Computed values

When Bi substituting for Sb in HgSbAs (P3m1) (1 in 9) is calculated with r²SCAN (remark: doubtful), the DOS within ~0.4 eV of EF is 0.250 states/eV per atom. We ran PET-MAD-S 1.6 (machine-learned potential) on Rh3Cu (P-6m2) and found that its C44 is 72.09 GPa, its ν (Hill average) is 0.314, its longitudinal wave velocity of the polycrystalline aggregate is 5.494 km s⁻¹, its transverse sound velocity vt of the polycrystalline aggregate is 2.861 km s⁻¹ and its elastic Debye temperature θD is 401.5 K. When the (100) surface of Ga4AlSb5 (I-4m2) (8.7 Å film) is calculated with HISS, the ionization potential is 5.21 eV. We ran HSE06 on a neutral Y-on-Sc antisite (site 2 of 2) in YSc3Al2N6 (C2/m) (36-atom cell, from the pure elements) (remark: doubtful: it includes the strain energy of another functional's geometry) and found that its E_form is 0.87 eV.